crystal; symmetry; system; functional; remark; result; experimental value
W3N8; Cmmm; -; rev-vdW-DF2; -; volume 12.1 Å³ per atom; -
sodium iron arsenide; P4/nmm; -; WC; doubtful; density of states within about 0.2 eV of the Fermi level 0.528 states/eV per atom; -
NiAs-type baria; -; -0.5% biaxial strain in the (0001) plane; r²SCAN; -; "lowest optical phonon at the zone centre (negative if imaginary) 80.23 cm⁻¹; mean electronic relative permittivity 4.189; long-wavelength refractive index (mean over directions) 2.047; birefringence (extraordinary less ordinary index) 0.051"; unstrained BaO (Fm-3m): electronic permittivity 4 (298 K), refractive index 1.98 (at 589.3 nm, 293 K)
Ga3InN2As2; Pm; -; WC; -; volume 18.1 Å³ per atom; -
AuCuSnBi intermetallic; P3m1; -; PBE; -; elastic Debye temperature 171.7 K; -
3C-carborundum; -; +2.4% shear strain between [001] and [110]; PBE+D4; doubtful; mean electron mass 0.29 electron masses; unstrained SiC (3C, F-43m): electron mass 0.32 m_e (conductivity)
Zn2SSe; P-4m2; +1.5% biaxial strain in the (001) plane; CHGNet 0.3.0+D3(BJ) (machine-learned potential); -; "energy relative to the unstrained cell 1.213 meV/atom; mean in-plane stress, positive in tension 0.751 GPa"; -
ScAsGa4Al2N8; I-4m2; on the lattice of ScInGa4Al2N8; PBE; -; "mean distance to the nearest neighbour 1.962 Å; mean distance from the As site to its 4 nearest neighbours 2.130 Å"; -